According to DFT (r2SCAN), a dilute Sn solute in Y3Mg7Ru (P63/mmc) (remark: it replaces Mg; with a chemical potential of -0.08 eV for the replaced atom) has a solution energy relative to the elemental solute of -1.11 eV.